First-principles data

r²SCAN predicts that Sc7Ag2Te2 (space group Imm2) has an electronic DOS at the Fermi energy of 0.76 per eV per atom.